Relaxed structures from a DFT study of Cu substituting for Si at the coincidence interface of Si-terminated NiSi2(111) with Ti-terminated TiN(111)

They can include metastable forms and reference structures, such as a clean host or a free molecule. Learned potentials proposed many of the starting structures, and made any amorphous part.

A periodic cell (CuN36Ni35Si69Ti48), relaxed in r2SCAN with the first 45 atoms held:
189
Lattice="9.52 3.2978 0 -7.616 6.5957 0 0 0 25.4853" pbc="T T T"
N 3.16 1.16 19.832
N 0.298 1.735 19.925
N 5.089 3.35 19.925
N -3.524 4.99 19.925
N -2.553 2.259 19.969
N 7.909 2.808 19.999
N 2.236 3.923 19.963
N -0.642 4.45 19.999
N -6.387 5.575 19.963
N 4.115 6.116 19.999
N 1.256 6.656 20.042
N -1.602 7.174 19.963
Ti 4.713 1.685 20.968
Ti 1.928 2.243 20.968
Ti -4.779 6.147 20.968
Ti -0.06 0.109 21.111
Ti 3.859 4.474 21.111
Ti -1.936 5.493 21.111
Ti -0.968 2.774 21.222
Ti -3.791 3.374 21.222
Ti 6.621 3.927 21.222
Ti 0.981 4.978 21.207
Ti 2.846 7.258 21.207
Ti -0.061 7.733 21.207
Si 1.123 2.339 23.24
Si 5.199 2.334 23.24
Si -4.46 5.403 23.24
Si 2.999 5.609 23.225
Si -0.523 5.67 23.225
Si 1.291 8.69 23.225
Si -2.553 2.259 23.274
Ni 3.16 1.16 23.7
Ni -0.689 1.115 23.899
Ni -2.493 4.446 23.899
Ni 5.044 4.515 23.899
Ni 1.221 4.475 24.158
Ni 3.162 7.718 24.158
Ni -0.617 7.777 24.158
Si -0.659 3.339 24.746
Si 3.171 3.349 24.654
Si 6.956 3.378 24.746
Si -6.358 6.672 24.654
Si -2.567 6.651 24.654
Si 5.086 6.657 24.746
Si 1.256 6.656 24.872
Si 3.149 1.172 0.652
Si -0.661 1.162 0.762
Si -2.55 4.472 0.757
Si 5.054 4.477 0.761
Si 1.245 4.477 0.913
Si -0.654 7.767 0.91
Si 3.146 7.761 0.909
Ni -0.685 3.345 1.605
Ni 3.187 3.348 1.558
Ni 6.949 3.406 1.613
Ni -6.365 6.704 1.554
Ni -2.607 6.657 1.556
Ni 5.095 6.663 1.604
Ni 1.243 6.673 1.716
Si -2.562 2.274 2.436
Si 1.259 2.283 2.35
Si 5.059 2.257 2.372
Si -4.486 5.575 2.37
Si -0.69 5.564 2.368
Si 3.176 5.56 2.368
Si 1.249 8.897 2.386
Si -0.676 3.369 3.942
Si 3.171 3.37 3.91
Si -6.379 6.701 3.906
Si -2.605 6.671 3.908
Si 5.069 6.679 3.942
Si 6.946 3.397 3.955
Si 1.232 6.684 3.995
Ni 1.255 2.303 4.67
Ni 5.063 2.259 4.713
Ni -4.511 5.58 4.71
Ni -0.701 5.58 4.684
Ni 3.162 5.58 4.683
Ni 1.239 8.9 4.719
Ni -2.567 2.285 4.793
Si -0.626 1.198 5.511
Si 3.135 1.19 5.509
Si -2.593 4.51 5.509
Si 1.234 4.499 5.458
Si 5.029 4.461 5.503
Si -0.657 7.771 5.521
Si 3.124 7.773 5.526
Si 1.262 2.311 7.04
Si -0.691 5.608 7.046
Si 3.118 5.582 7.044
Si -2.566 2.307 7.114
Si 5.018 2.272 7.082
Si -4.514 5.618 7.074
Si 1.248 8.886 7.079
Ni 1.223 4.519 7.71
Ni -0.61 1.195 7.816
Ni 3.126 1.207 7.8
Ni -2.592 4.549 7.812
Ni 4.984 4.47 7.798
Ni -0.65 7.77 7.843
Ni 3.102 7.783 7.854
Si 6.942 3.411 8.485
Si 5.028 6.688 8.529
Si -0.626 3.438 8.588
Si -2.637 6.765 8.741
Si 3.02 3.344 8.812
Si 1.23 6.623 8.755
Si -6.295 6.719 8.768
Si -0.615 1.192 10.135
Si 4.951 4.442 10.116
Si -2.617 4.534 10.117
Cu 1.231 4.533 10.182
Si -0.665 7.797 10.185
Si 3.102 7.811 10.203
Ni 6.968 3.468 10.699
Ni -0.852 3.37 10.827
Ni 5 6.612 10.769
Ni -6.379 6.63 11.149
Ni -2.498 6.72 11.108
Ni 3.143 3.369 11.23
Ni 1.224 6.831 11.157
Si 0.967 2.402 11.62
Si -0.603 5.535 11.612
Si 3.091 5.606 11.628
Si 5.24 2.537 11.678
Si -4.332 5.306 11.686
Si 6.885 5.567 11.673
Si 1.103 9.003 11.707
Si 3.151 1.153 11.787
Ti 0.979 5.019 13.64
Ti -0.935 2.832 13.716
Ti -3.876 3.365 13.727
Ti 6.675 3.844 13.698
Ti 2.807 7.203 13.711
Ti 0.002 7.696 13.727
Ti 3.799 4.429 13.798
Ti -1.932 5.56 13.789
Ti 0.015 0.072 13.852
Ti 4.728 1.665 13.883
Ti 1.932 2.254 13.876
Ti -4.799 6.145 13.905
N -1.284 1.17 14.906
N 0.625 3.379 14.942
N -2.249 3.892 14.892
N 5.402 4.992 14.896
N 2.534 5.565 14.938
N -0.319 6.075 14.94
N 1.559 0.633 15.032
N 6.36 2.235 14.951
N 3.505 2.815 15.008
N -5.117 4.443 14.958
N -3.19 6.62 15.013
N 1.557 8.296 14.952
Ti -2.55 2.252 16.134
Ti 3.162 1.161 16.217
Ti 0.284 1.717 16.19
Ti 7.911 2.804 16.168
Ti 5.086 3.37 16.179
Ti 2.205 3.922 16.181
Ti -0.644 4.448 16.15
Ti -3.495 4.979 16.183
Ti -6.37 5.541 16.201
Ti 4.121 6.108 16.163
Ti 1.257 6.65 16.175
Ti -1.589 7.194 16.19
N 4.772 1.712 17.447
N 1.877 2.277 17.446
N 3.803 4.477 17.448
N -1.899 5.534 17.45
N -4.778 6.082 17.449
N -0.038 0.054 17.456
N -0.977 2.811 17.453
N -3.819 3.343 17.453
N 6.658 3.914 17.454
N 0.941 5.013 17.455
N 2.832 7.197 17.459
N -0.004 7.743 17.459
Ti 1.556 0.606 18.686
Ti -1.286 1.157 18.74
Ti 6.364 2.258 18.732
Ti 3.483 2.825 18.683
Ti 0.606 3.384 18.73
Ti -2.231 3.904 18.738
Ti -5.106 4.429 18.733
Ti 5.381 5.01 18.739
Ti -3.173 6.641 18.684
Ti 2.521 5.565 18.761
Ti -0.32 6.104 18.761
Ti 1.567 8.294 18.766

A periodic cell (CuN36Ni35Si69Ti48), relaxed in r2SCAN with the first 45 atoms held:
189
Lattice="9.52 3.2978 0 -7.616 6.5957 0 0 0 25.4853" pbc="T T T"
N 3.16 1.16 19.832
N 0.298 1.735 19.925
N 5.089 3.35 19.925
N -3.524 4.99 19.925
N -2.553 2.259 19.969
N 7.909 2.808 19.999
N 2.236 3.923 19.963
N -0.642 4.45 19.999
N -6.387 5.575 19.963
N 4.115 6.116 19.999
N 1.256 6.656 20.042
N -1.602 7.174 19.963
Ti 4.713 1.685 20.968
Ti 1.928 2.243 20.968
Ti -4.779 6.147 20.968
Ti -0.06 0.109 21.111
Ti 3.859 4.474 21.111
Ti -1.936 5.493 21.111
Ti -0.968 2.774 21.222
Ti -3.791 3.374 21.222
Ti 6.621 3.927 21.222
Ti 0.981 4.978 21.207
Ti 2.846 7.258 21.207
Ti -0.061 7.733 21.207
Si 1.123 2.339 23.24
Si 5.199 2.334 23.24
Si -4.46 5.403 23.24
Si 2.999 5.609 23.225
Si -0.523 5.67 23.225
Si 1.291 8.69 23.225
Si -2.553 2.259 23.274
Ni 3.16 1.16 23.7
Ni -0.689 1.115 23.899
Ni -2.493 4.446 23.899
Ni 5.044 4.515 23.899
Ni 1.221 4.475 24.158
Ni 3.162 7.718 24.158
Ni -0.617 7.777 24.158
Si -0.659 3.339 24.746
Si 3.171 3.349 24.654
Si 6.956 3.378 24.746
Si -6.358 6.672 24.654
Si -2.567 6.651 24.654
Si 5.086 6.657 24.746
Si 1.256 6.656 24.872
Si 3.165 1.171 0.655
Si -0.649 1.164 0.762
Si -2.543 4.469 0.761
Si 5.065 4.477 0.76
Si 1.259 4.475 0.911
Si -0.639 7.764 0.911
Si 3.156 7.767 0.909
Ni -0.671 3.346 1.604
Ni 3.203 3.348 1.556
Ni 6.963 3.405 1.608
Ni -6.349 6.713 1.562
Ni -2.587 6.651 1.562
Ni 5.095 6.664 1.604
Ni 1.261 6.668 1.713
Si -2.553 2.277 2.417
Si 1.276 2.293 2.358
Si 5.076 2.254 2.368
Si -4.469 5.575 2.37
Si -0.667 5.561 2.379
Si 3.186 5.555 2.382
Si 1.266 8.895 2.375
Si -0.651 3.374 3.938
Si 3.202 3.367 3.907
Si 6.974 3.399 3.946
Si -6.348 6.714 3.914
Si -2.568 6.665 3.916
Si 5.077 6.683 3.941
Si 1.264 6.679 3.994
Ni 1.286 2.326 4.685
Ni 5.098 2.255 4.707
Ni -4.48 5.582 4.71
Ni -0.655 5.575 4.705
Ni 3.179 5.568 4.714
Ni 1.27 8.898 4.697
Ni -2.556 2.297 4.758
Si -0.611 1.206 5.461
Si 3.168 1.194 5.506
Si -2.562 4.511 5.505
Si 1.26 4.499 5.526
Si 5.069 4.454 5.496
Si -0.617 7.773 5.521
Si 3.154 7.779 5.516
Si -2.543 2.306 7.077
Si 1.292 2.312 7.059
Si 5.084 2.263 7.077
Si -4.481 5.627 7.08
Si -0.64 5.595 7.066
Si 3.16 5.572 7.064
Si 1.293 8.911 7.062
Ni -0.61 1.214 7.704
Ni 3.165 1.202 7.793
Ni 5.042 4.455 7.791
Ni -2.54 4.554 7.803
Ni -0.599 7.773 7.843
Ni 3.149 7.782 7.836
Ni 1.266 4.523 7.856
Si 5.091 6.689 8.492
Si -0.631 3.36 8.621
Si 7.04 3.434 8.558
Si 3.128 3.311 8.748
Si 1.284 6.704 8.697
Si -2.604 6.776 8.745
Si -6.305 6.749 8.812
Cu -0.505 1.155 10.138
Si 5.009 4.447 10.093
Si -2.53 4.575 10.105
Si 1.262 4.547 10.204
Si -0.619 7.805 10.179
Si 3.222 7.79 10.18
Ni 5.154 6.609 10.714
Ni 6.926 3.4 10.783
Ni -0.691 3.565 10.894
Ni 3.042 3.455 11.116
Ni -2.48 6.78 11.114
Ni 1.333 6.755 11.068
Ni -6.226 6.486 11.288
Si -2.49 2.257 11.628
Si 1.17 8.989 11.632
Si 0.902 2.217 11.671
Si 5.147 2.633 11.732
Si -4.234 5.289 11.697
Si -0.586 5.688 11.653
Si 3.295 5.662 11.675
Si 3.175 1.219 11.796
Ti -0.933 2.829 13.733
Ti 6.662 3.858 13.705
Ti 0.952 5.027 13.673
Ti 5.641 6.652 13.684
Ti 2.788 7.223 13.714
Ti -0.004 7.709 13.694
Ti 0.013 0.082 13.821
Ti 3.782 4.416 13.822
Ti -1.942 5.56 13.785
Ti 4.731 1.655 13.906
Ti 1.926 2.257 13.892
Ti -4.802 6.142 13.895
N -1.29 1.172 14.906
N 6.358 2.241 14.949
N -2.257 3.89 14.888
N -5.12 4.441 14.94
N 5.389 4.992 14.892
N 2.522 5.57 14.939
N -0.324 6.085 14.947
N 1.549 8.307 14.947
N 1.553 0.631 15.027
N 3.507 2.803 15.025
N 0.621 3.382 14.954
N -3.194 6.612 15.018
Ti -2.558 2.255 16.13
Ti 3.159 1.157 16.221
Ti 0.279 1.714 16.192
Ti 7.909 2.806 16.159
Ti 5.081 3.37 16.188
Ti 2.203 3.923 16.19
Ti -0.649 4.447 16.157
Ti -3.501 4.973 16.179
Ti -6.374 5.544 16.195
Ti 4.114 6.111 16.155
Ti 1.256 6.652 16.174
Ti -1.589 7.194 16.187
N 4.771 1.71 17.449
N 1.874 2.276 17.449
N 3.801 4.479 17.45
N -1.903 5.534 17.45
N -4.781 6.079 17.449
N -0.04 0.053 17.454
N -0.982 2.811 17.453
N -3.822 3.343 17.451
N 6.658 3.915 17.454
N 0.937 5.017 17.457
N 2.829 7.199 17.458
N -0.006 7.746 17.457
Ti 1.554 0.605 18.686
Ti -1.288 1.157 18.739
Ti 6.363 2.258 18.733
Ti 3.482 2.825 18.685
Ti 0.605 3.384 18.733
Ti -2.233 3.904 18.738
Ti -5.107 4.429 18.731
Ti 5.379 5.011 18.738
Ti -3.174 6.641 18.685
Ti 2.52 5.566 18.762
Ti -0.321 6.105 18.761
Ti 1.566 8.295 18.764

A periodic cell (CuN36Ni35Si69Ti48), relaxed in r2SCAN with the first 45 atoms held:
189
Lattice="9.52 3.2978 0 -7.616 6.5957 0 0 0 25.4853" pbc="T T T"
N 3.16 1.16 19.832
N 0.298 1.735 19.925
N 5.089 3.35 19.925
N -3.524 4.99 19.925
N -2.553 2.259 19.969
N 7.909 2.808 19.999
N 2.236 3.923 19.963
N -0.642 4.45 19.999
N -6.387 5.575 19.963
N 4.115 6.116 19.999
N 1.256 6.656 20.042
N -1.602 7.174 19.963
Ti 4.713 1.685 20.968
Ti 1.928 2.243 20.968
Ti -4.779 6.147 20.968
Ti -0.06 0.109 21.111
Ti 3.859 4.474 21.111
Ti -1.936 5.493 21.111
Ti -0.968 2.774 21.222
Ti -3.791 3.374 21.222
Ti 6.621 3.927 21.222
Ti 0.981 4.978 21.207
Ti 2.846 7.258 21.207
Ti -0.061 7.733 21.207
Si 1.123 2.339 23.24
Si 5.199 2.334 23.24
Si -4.46 5.403 23.24
Si 2.999 5.609 23.225
Si -0.523 5.67 23.225
Si 1.291 8.69 23.225
Si -2.553 2.259 23.274
Ni 3.16 1.16 23.7
Ni -0.689 1.115 23.899
Ni -2.493 4.446 23.899
Ni 5.044 4.515 23.899
Ni 1.221 4.475 24.158
Ni 3.162 7.718 24.158
Ni -0.617 7.777 24.158
Si -0.659 3.339 24.746
Si 3.171 3.349 24.654
Si 6.956 3.378 24.746
Si -6.358 6.672 24.654
Si -2.567 6.651 24.654
Si 5.086 6.657 24.746
Si 1.256 6.656 24.872
Si 3.138 1.161 0.654
Si -0.674 1.155 0.761
Si -2.568 4.459 0.76
Si 5.037 4.467 0.759
Si 1.227 4.466 0.911
Si -0.671 7.756 0.909
Si 3.124 7.756 0.912
Ni -0.702 3.335 1.608
Ni 3.167 3.335 1.554
Ni 6.933 3.396 1.607
Ni -2.62 6.639 1.56
Ni -6.382 6.701 1.565
Ni 5.066 6.651 1.601
Ni 1.22 6.659 1.715
Si 5.04 2.243 2.359
Si -2.589 2.265 2.424
Si 1.239 2.278 2.364
Si -0.708 5.547 2.385
Si 3.147 5.544 2.37
Si -4.506 5.56 2.368
Si 1.227 8.883 2.382
Si 3.135 3.348 3.904
Si -0.716 3.351 3.945
Si 6.913 3.379 3.943
Si -2.633 6.642 3.912
Si -6.411 6.691 3.916
Si 5.018 6.66 3.936
Si 1.191 6.66 3.996
Ni 5.031 2.235 4.69
Ni 1.218 2.301 4.701
Ni -0.733 5.548 4.717
Ni -4.547 5.554 4.706
Ni 3.109 5.55 4.691
Ni 1.204 8.876 4.712
Ni -2.623 2.272 4.772
Si -0.685 1.182 5.47
Si 3.104 1.162 5.493
Si 4.984 4.433 5.485
Si -2.645 4.485 5.529
Si 1.192 4.485 5.517
Si -0.698 7.748 5.515
Si 3.087 7.748 5.517
Si 3.061 5.559 7.045
Si 4.976 2.23 7.053
Si 1.203 2.284 7.061
Si -4.563 5.581 7.078
Si -0.759 5.577 7.077
Si 6.863 5.581 7.087
Si 1.195 8.866 7.062
Ni -0.701 1.174 7.753
Ni 3.08 1.167 7.779
Ni 4.918 4.435 7.78
Ni -2.666 4.51 7.848
Ni 1.173 4.504 7.848
Ni -0.714 7.745 7.843
Ni 3.051 7.749 7.843
Si -0.753 3.375 8.521
Si 6.874 3.384 8.475
Si 4.961 6.66 8.587
Si 3.025 3.269 8.744
Si -6.384 6.688 8.7
Si 1.175 6.684 8.709
Si -2.716 6.729 8.81
Si -0.741 1.188 10.064
Si 4.866 4.407 10.092
Si 1.138 4.48 10.193
Si -0.745 7.788 10.193
Si 3.078 7.78 10.237
Si -2.74 4.549 10.252
Ni -0.82 3.405 10.747
Ni 6.87 3.455 10.694
Ni 4.931 6.495 10.832
Ni -6.588 6.645 10.998
Ni 2.93 3.362 11.133
Ni 1.141 6.7 11.074
Ni -2.528 6.807 11.214
Cu -4.525 5.369 11.589
Si 3.026 5.565 11.648
Si 0.811 2.238 11.71
Si 5.094 2.575 11.683
Si -0.709 5.502 11.675
Si 6.897 5.568 11.666
Si 1.011 8.956 11.675
Si 3.023 1.115 11.779
Ti -0.934 2.843 13.714
Ti 6.682 3.841 13.679
Ti 0.988 5.041 13.702
Ti 2.846 7.218 13.666
Ti 0.022 7.7 13.733
Ti 0.033 0.086 13.798
Ti -3.846 3.349 13.753
Ti 3.801 4.432 13.784
Ti -1.934 5.568 13.84
Ti 4.726 1.667 13.893
Ti 1.936 2.294 13.887
Ti -4.775 6.145 13.876
N -1.273 1.17 14.892
N 6.363 2.236 14.937
N -2.241 3.895 14.914
N -5.103 4.453 14.947
N 5.41 4.995 14.891
N 2.545 5.577 14.947
N 1.573 8.301 14.931
N 1.579 0.633 15.004
N 3.515 2.822 15.012
N 0.624 3.393 14.956
N -0.316 6.083 14.962
N -3.192 6.63 15.024
Ti -2.542 2.254 16.137
Ti 3.166 1.162 16.214
Ti 0.293 1.718 16.18
Ti 7.918 2.81 16.153
Ti 5.094 3.378 16.176
Ti 2.216 3.921 16.19
Ti -0.64 4.445 16.167
Ti -3.497 4.985 16.191
Ti -6.37 5.542 16.18
Ti 4.122 6.113 16.157
Ti 1.263 6.659 16.176
Ti -1.582 7.203 16.199
N -0.032 0.056 17.446
N 4.774 1.717 17.449
N 1.879 2.279 17.447
N 3.809 4.481 17.45
N -4.78 6.085 17.447
N -0.972 2.808 17.455
N -3.814 3.343 17.454
N 6.665 3.913 17.452
N 0.947 5.019 17.459
N -1.897 5.538 17.456
N 2.838 7.203 17.456
N 0.002 7.749 17.458
Ti 1.558 0.607 18.682
Ti -1.283 1.156 18.735
Ti 6.367 2.259 18.731
Ti 3.485 2.826 18.683
Ti 0.608 3.384 18.733
Ti -2.23 3.904 18.741
Ti -5.104 4.43 18.732
Ti 5.383 5.01 18.738
Ti -3.172 6.643 18.688
Ti 2.523 5.567 18.761
Ti -0.318 6.107 18.764
Ti 1.57 8.297 18.762

A periodic cell (CuN36Ni35Si69Ti48), relaxed in r2SCAN with the first 45 atoms held:
189
Lattice="9.52 3.2978 0 -7.616 6.5957 0 0 0 25.4853" pbc="T T T"
N 3.16 1.16 19.832
N 0.298 1.735 19.925
N 5.089 3.35 19.925
N -3.524 4.99 19.925
N -2.553 2.259 19.969
N 7.909 2.808 19.999
N 2.236 3.923 19.963
N -0.642 4.45 19.999
N -6.387 5.575 19.963
N 4.115 6.116 19.999
N 1.256 6.656 20.042
N -1.602 7.174 19.963
Ti 4.713 1.685 20.968
Ti 1.928 2.243 20.968
Ti -4.779 6.147 20.968
Ti -0.06 0.109 21.111
Ti 3.859 4.474 21.111
Ti -1.936 5.493 21.111
Ti -0.968 2.774 21.222
Ti -3.791 3.374 21.222
Ti 6.621 3.927 21.222
Ti 0.981 4.978 21.207
Ti 2.846 7.258 21.207
Ti -0.061 7.733 21.207
Si 1.123 2.339 23.24
Si 5.199 2.334 23.24
Si -4.46 5.403 23.24
Si 2.999 5.609 23.225
Si -0.523 5.67 23.225
Si 1.291 8.69 23.225
Si -2.553 2.259 23.274
Ni 3.16 1.16 23.7
Ni -0.689 1.115 23.899
Ni -2.493 4.446 23.899
Ni 5.044 4.515 23.899
Ni 1.221 4.475 24.158
Ni 3.162 7.718 24.158
Ni -0.617 7.777 24.158
Si -0.659 3.339 24.746
Si 3.171 3.349 24.654
Si 6.956 3.378 24.746
Si -6.358 6.672 24.654
Si -2.567 6.651 24.654
Si 5.086 6.657 24.746
Si 1.256 6.656 24.872
Si 3.159 1.159 0.652
Si -0.653 1.153 0.76
Si -2.544 4.457 0.759
Si 5.059 4.465 0.759
Si 1.255 4.463 0.91
Si -0.644 7.753 0.909
Si 3.154 7.753 0.91
Ni -0.673 3.332 1.605
Ni 3.195 3.331 1.558
Ni 6.957 3.392 1.605
Ni -2.593 6.638 1.559
Ni 5.098 6.648 1.604
Ni -6.355 6.7 1.559
Ni 1.256 6.656 1.71
Si 5.07 2.239 2.364
Si -2.552 2.259 2.423
Si 1.269 2.274 2.365
Si -0.673 5.546 2.373
Si 3.182 5.54 2.373
Si -4.476 5.56 2.364
Si 1.26 8.881 2.373
Si -0.657 3.347 3.94
Si 3.188 3.34 3.908
Si 6.963 3.37 3.941
Si -2.581 6.639 3.909
Si -6.359 6.688 3.91
Si 5.077 6.652 3.94
Si 1.255 6.656 3.988
Ni 5.085 2.226 4.702
Ni 1.273 2.293 4.704
Ni 3.173 5.542 4.696
Ni -4.495 5.553 4.702
Ni -0.668 5.551 4.696
Ni 1.26 8.873 4.696
Ni -2.553 2.259 4.772
Si -0.617 1.166 5.487
Si 3.159 1.158 5.502
Si 5.053 4.425 5.487
Si -2.574 4.482 5.488
Si 1.254 4.478 5.508
Si -0.63 7.745 5.507
Si 3.142 7.743 5.508
Si 3.148 5.537 7.047
Si -0.662 5.574 7.047
Si 1.275 8.855 7.047
Si 5.055 2.222 7.067
Si -2.555 2.258 7.081
Si 1.288 2.271 7.068
Si -4.485 5.58 7.067
Ni -0.602 1.142 7.786
Ni 3.158 1.159 7.8
Ni 5.022 4.423 7.786
Ni -2.562 4.508 7.787
Ni 1.254 4.493 7.834
Ni -0.619 7.736 7.833
Ni 3.127 7.737 7.834
Si -0.656 3.355 8.508
Si 6.965 3.365 8.507
Si 5.068 6.652 8.509
Si 1.253 6.656 8.712
Si 3.124 3.285 8.753
Si -6.283 6.664 8.753
Si -2.601 6.721 8.755
Si -0.611 1.121 10.111
Si 5.009 4.441 10.111
Si -2.542 4.51 10.112
Si 1.234 4.469 10.191
Si 3.157 7.732 10.19
Si -0.631 7.765 10.19
Ni -0.705 3.336 10.737
Ni 6.974 3.415 10.736
Ni 5.107 6.619 10.737
Ni 3.069 3.49 11.098
Ni -6.433 6.513 11.1
Ni -2.395 6.665 11.099
Ni 1.254 6.657 11.093
Si -2.555 2.259 11.648
Cu 3.159 1.16 11.749
Si 0.981 2.198 11.671
Si 5.145 2.525 11.67
Si -4.272 5.352 11.669
Si -0.618 5.432 11.685
Si 3.25 5.646 11.686
Si 1.129 8.891 11.685
Ti -0.935 2.851 13.689
Ti -3.875 3.365 13.689
Ti 6.669 3.859 13.689
Ti 0.982 5.043 13.713
Ti 2.788 7.227 13.715
Ti -0.006 7.699 13.713
Ti 0.01 0.081 13.817
Ti 3.797 4.426 13.818
Ti -1.947 5.569 13.817
Ti 4.737 1.673 13.9
Ti 1.926 2.272 13.9
Ti -4.803 6.133 13.9
N -1.286 1.179 14.892
N 6.348 2.24 14.944
N 0.629 3.382 14.945
N -2.252 3.897 14.892
N -5.117 4.454 14.944
N 5.397 4.999 14.892
N 1.553 0.635 15.016
N 3.507 2.813 15.016
N 2.538 5.576 14.956
N -0.323 6.085 14.955
N -3.199 6.627 15.016
N 1.549 8.308 14.955
Ti -2.553 2.259 16.122
Ti 3.159 1.16 16.212
Ti 0.28 1.717 16.187
Ti 7.907 2.811 16.159
Ti 5.081 3.375 16.187
Ti 2.213 3.924 16.198
Ti -0.646 4.447 16.158
Ti -3.501 4.983 16.186
Ti -6.377 5.555 16.198
Ti 4.119 6.115 16.159
Ti 1.255 6.656 16.185
Ti -1.591 7.193 16.197
N 4.77 1.714 17.45
N 1.874 2.278 17.449
N -4.782 6.083 17.45
N -0.041 0.056 17.453
N -0.98 2.812 17.452
N -3.818 3.345 17.452
N 6.66 3.918 17.452
N 3.803 4.483 17.453
N 0.94 5.018 17.46
N -1.901 5.536 17.453
N 2.832 7.202 17.46
N -0.006 7.749 17.46
Ti 1.556 0.607 18.685
Ti -1.286 1.159 18.736
Ti 6.364 2.26 18.733
Ti 3.482 2.825 18.686
Ti 0.605 3.385 18.733
Ti -2.233 3.905 18.736
Ti -5.106 4.43 18.733
Ti 5.381 5.011 18.736
Ti -3.175 6.643 18.685
Ti 2.521 5.566 18.764
Ti -0.321 6.106 18.764
Ti 1.567 8.296 18.764
